| Compound | Space group | System | Method | Remark | Work function [eV] | experimental value |
|---|---|---|---|---|---|---|
| iron(0001) slab | R-3m | 19.3 Å film | DFT-PBEsol | - | 5.33 | Fe (Im-3m): work function 4.63 eV (photoelectric threshold) |
| Au₃SrSi₂(100) slab | C2/m | 14.6 Å film | DFT-HSE06 | - | 3.73 | - |
| AlCo₂Ti | - | (100) surface slab, about 9 Å thick (on the ordered crystal's own axes), with Ga for the outermost Al | vdW-DF-C09 | doubtful: the cells may be in different spin or electronic states, so their differences needn't come from the stated change | 3.95 | - |
| SnInAu₂Ba | - | (100) surface slab, about 9 Å thick, with Ag for the outermost Au | DFT-r2SCAN | - | 3.80 | - |